First-principles data

Crystal & System & Functional & Remark & Core-level C 1s binding energy (from the vacuum level of the adsorbate-free surface, calibrated to one measured line) [eV] \\
\hline
α-cristobalite SiO2(101) with 4.9 single silanols per nm² & C atom (in C5H5O3Ru; bonded to H, O and 2 C; one of 2 alike) of the adsorbed product of the step O-Ru(C5H5)* + O3 → O-Ru(C5H5O3)* (earlier: RuCp2 binds at O-H and loses Cp as CpH), coverage 0.61 per nm² & r2SCAN ΔSCF on r2SCAN+rVV10 geometries & its lab check passed, but had no case like this; the product may have lower forms & 292.02 \\